Calculated properties

- Te2SeO7 in Pmn2_1: r2SCAN index of refraction for a-polarized light 1.986, refractive index for light polarized along the b axis 2.011, refractive index nc (E ∥ c) 2.009